Calculated properties

Task: estimate the HSE06 hybrid DFT result for a pair made of a C-for-O substitution and a Sr-for-Hf substitution (CO–SrHf) in ferroelectric orthorhombic hafnium oxide (charge-state-specific ground-state geometry) (remark: the supercell may bias an open shell's anisotropy; not checked against measurements).
Answer: dE_f/dε_∥ ((001) biaxial strain, tension positive, charge state -1, E_F = E_VBM) -243 meV/% and strain coefficient of the formation energy for uniaxial stress along [100], tension positive, charge state q = -1, E_F = VBM -79 meV/%